First-principles data

With r2SCAN, we obtain for Bi₃Sn₄In₄Sb (P3m1) a density of states within about 0.4 eV of the Fermi level of 0.419 states/eV per atom and an energy of mixing from InSnSb and InSnBi in the P3m1 structure of 1.960 meV/atom.
With SCAN+rVV10, we obtain for a neutral S vacancy (VS) in CdYb₂S₄ (I4₁/amd) (28-atom host supercell) a density of states within about 0.4 eV of the Fermi level of 0.250 states/eV per atom.
Calculations on Se substituting for As in InGaPAs (P2221) (1 in 8) with HSE06 (remark: doubtful: it includes the strain energy of another functional's geometry) yield a substitution energy of 0.57 eV.
Calculations on Pt₄Mo (1 1 0) (I4/mmm) (7.7 Å thick film) with r2SCAN yield a theoretical band gap of 0.00 eV.